[HSE06 hybrid DFT] NiCdF6 [R-3, No. 148], +2% strain applied along the [0001] axis: a = 5.059 Å, c lattice constant = 14.10 Å, ρ_calc = 4.545 g/cm³, mean nearest-neighbour (NN) spacing = 1.833 Å, smallest first-neighbour distance of fluorine = 1.773 Å, longest F bond length in the first coordination shell = 1.773 Å